First-principles data

tetragonal Ga₃NAs₂ in No. 119 was studied in B3LYP, where its computed band gap equals 0.00 eV.
Cu2AlGaS4 in I-4 (-1% biaxial strain in the (001) plane) was studied in PBE0, where its computed band gap equals 3.14 eV.
When unstrained ScC (Fm-3m) is measured, the band gap is 0 eV (a metal, no gap). Within GGA-PBEsol, ScC in Fm-3m (on the lattice of NbC) is found to have a computed band gap of 0.00 eV.
monoclinic IrPt₃Si₄ in No. 6 ([001] axis strained uniaxially by -3%) was studied in LAK, where its computed band gap equals 0.00 eV.
hexagonal Mg₆BSi₂ in No. 189 (same cell size and shape as Ti₆BSi₂) was studied in r²SCAN, where its computed band gap equals 0.00 eV.
Zn3GeO4 in R3m was studied in HSE, where its computed band gap equals 1.24 eV.
Experiment gives SiC (3C) a band gap of 2.3 eV (indirect; same value listed for 0 K and room temperature). Within HSE06@PBE, SiC in P63/mmc is found to have a computed band gap of 1.83 eV.
Within GGA-PBE, PtZnGe2 in P-3m1 (on the lattice of PtZnSn2) is found to have a computed band gap of 0.00 eV.
CuGaW2O8 in P2 (+2.25% shear strain between [001] and [010]) was studied in HSE, where its computed band gap equals 1.36 eV.
As measured, unstrained BN (phase not stated) has a band gap of 6.4 eV (300 K, indirect). Within B3PW91, w-boron nitride ((0001) in-plane biaxial strain of -1.5%) is found to have a computed band gap of 6.90 eV.
Within SCAN, In2Al3P5 in Imm2 (-1% biaxial strain in the (100) plane) is found to have a computed band gap of 1.55 eV.
hexagonal TiMoN₂ in No. 174 ([112̄0] axis strained uniaxially by +2%) was studied in r²SCAN, where its computed band gap equals 0.00 eV.
Within HSE, In2AlAsSb2 in P3m1 (at 2 GPa) is found to have a computed band gap of 0.17 eV.
When unstrained C (diamond, Fd-3m) is measured, the band gap is 5.4 eV (0 K). orthorhombic carbon in No. 69 (+1.5% [010]/[001] shear strain) was studied in DFT-LDA, where its computed band gap equals 0.00 eV.
tetragonal ordered PbZr₀.₅Ti₀.₅O₃ in No. 107 ((001) in-plane biaxial strain of +1.5%) was studied in GGA-PBEsol, where its computed band gap equals 2.17 eV.
Within HSE06@PBE, monoclinic TaSbO₅ in No. 12 is found to have a computed band gap of 3.55 eV.